Computed values

rev-vdW-DF2//r²SCAN+rVV10 predicts that the reaction ZrBr* + F* + HBr(g) → ZrBr2* + HF(g) at a top Zr atom (originally bonded to already come out onto the surface, 6.4 Å from its site, and has 6 F) on fluorinated monoclinic ZrO2(-111), with 18.0 F per nm² (in a rebuilt form of the surface, 1.33 nm² cell) (remark: not checked against measurements; a state may be metastable; the surface has many rebuilt forms, and lower ones may exist; the surface is metastable, as it has a lower form) has a reaction energy of ligand uptake of 0.27 eV.
HSE06-D3(BJ)//r²SCAN+rVV10 gives the reaction Al(OiPr)* + iPrOH(g) → Al(OiPr)2* + H* (on O) at a top Al atom (originally bonded to 3 O) on clean (0001) facet of α-Al2O3 (1.37 nm² cell) (remark: not checked against measurements) a reaction energy of ligand uptake of -2.73 eV.
rev-vdW-DF2//r²SCAN+rVV10 gives the reaction In* + F* + C2H6(g) → In(C2H5)* + HF(g) at a top In atom (originally bonded to 6 F) on (01-12)-oriented InF3 surface (1.17 nm² cell) (remark: not checked against measurements; a state may be metastable) a reaction energy of ligand uptake of 1.28 eV.
RPBE//r²SCAN+rVV10 gives the reaction La* + PMe3(g) → La(PMe3)* at a top La atom (originally bonded to 9 F) on (0001)-oriented LaF3 surface (1.33 nm² cell) (remark: not checked against measurements) a reaction energy of ligand uptake of -0.11 eV.
ωB97M-V//r²SCAN+rVV10 predicts that the reaction Al(CH3)2* + F* + Al(CH3)3(g) → Al(CH3)3* + AlF(CH3)2(g) at a top Al atom (originally bonded to 5 F) on non-crystalline AlF3 (1.39 nm² cell) (remark: not checked against measurements; a state may be metastable; one site of one small amorphous model) has a reaction energy of ligand uptake of 0.82 eV.
rev-vdW-DF2//r²SCAN+rVV10 predicts that the reaction HfH* + F* + SiH4(g) → HfH2* + SiH3F(g) at a top Hf atom (originally bonded to 5 F and 1 O) on amorphous HfO2 surface with an F coverage of 6.7 nm⁻² (1.19 nm² cell) (remark: not checked against measurements; one patch of a glass that a learned potential made; the surface is metastable, as it has a lower form) has a reaction energy of ligand uptake of 0.87 eV.
RPBE//r²SCAN+rVV10 gives the reaction Sc(acac)* + F* + Hacac(g) → Sc(acac)2* + HF(g) at a top Sc atom (originally bonded to 6 F) on ScF3(100) surface at a six-coordinate site (1.62 nm² cell) (remark: not checked against measurements; a state may be metastable; crowded by its periodic images) a reaction energy of ligand uptake of 1.27 eV.
RPBE//r²SCAN+rVV10 gives the reaction Hf(hfac)* + F* + Hhfac(g) → Hf(hfac)2* + HF(g) at a top Hf atom (originally bonded to 6 F) on (100)-oriented HfF4 surface (1.52 nm² cell) (remark: not checked against measurements; a state may be metastable; crowded by its periodic images) a reaction energy of ligand uptake of 1.44 eV.
ωB97M-V//r²SCAN+rVV10 gives the reaction Si* + CH3COOH(g) → Si(CH3COO)* + H* (on O) at a top Si atom (originally bonded to 4 O) on amorphous SiO2 with 1.4 free OH per nm² (1.45 nm² cell) (remark: not checked against measurements; one patch of a glass that a learned potential made; the site is in a strained three-membered ring; the surface is metastable, as it has a lower form) a reaction energy of ligand uptake of -1.78 eV.
ωB97M-V//r²SCAN+rVV10 predicts that the reaction MgBr* + Cl* + HBr(g) → MgBr2* + HCl(g) at a top Mg atom (originally bonded to 5 Cl) on MgCl2(10-14) (1.56 nm² cell) (remark: not checked against measurements) has a reaction energy of ligand uptake of -0.02 eV.
rev-vdW-DF2//r²SCAN+rVV10 predicts that the reaction Hf* + F* + C2H6(g) → Hf(C2H5)* + HF(g) at a top Hf atom (originally bonded to 6 F) on (100)-oriented HfF4 surface (1.52 nm² cell) (remark: not checked against measurements) has a reaction energy of ligand uptake of 2.21 eV.
r²SCAN+rVV10 predicts that the reaction Ni* + Cl* + CH4(g) → Ni(CH3)* + HCl(g) at the added Ni atom (originally bonded to 4 Cl) on NiCl2(10-14) with one added NiCl2 unit (1.44 nm² cell) (remark: not checked against measurements; another spin state is close in energy) has a reaction energy of ligand uptake of 1.75 eV.
HSE06-D3(BJ)//r²SCAN+rVV10 gives the reaction Zn* + F* + Hacac(g) → Zn(acac)* + HF(g) at a top Zn atom (originally bonded to 4 F and 1 O) on fluorinated w-ZnO(10-10) (11.9 F/nm²) (1.34 nm² cell) (remark: not checked against measurements; the surface is metastable, as it has a lower form) a reaction energy of ligand uptake of -0.62 eV.
RPBE//r²SCAN+rVV10 gives the reaction Zn(hfac)* + F* + Hhfac(g) → Zn(hfac)2* + HF(g) at the added Zn atom (originally bonded to 5 F) on ZnF2(110) with one added ZnF2 unit (1.65 nm² cell) (remark: not checked against measurements) a reaction energy of ligand uptake of 0.99 eV.
rev-vdW-DF2//r²SCAN+rVV10 predicts that the reaction In(CH3)2* + F* + CH4(g) → In(CH3)3* + HF(g) at a top In atom (originally bonded to 3 O and 3 F) on fluorinated (111)-oriented slab of bixbyite In2O3 with 3.4 × 10¹⁴ fluorine atoms per cm² (1.78 nm² cell) (remark: not checked against measurements; a state may be metastable) has a reaction energy of ligand uptake of 2.10 eV.